DFT results

We ran DFT-r2SCAN on In4AlAs5 (indium aluminum arsenide) in Cm ((100)-plane biaxial strain: +0.75%) and found that its V/N is 28 Å^3/atom.
We ran DFT-HSE06 on HgZn6S7 (mercury zinc sulfide) in R3m and found that its V/N is 21 Å^3/atom.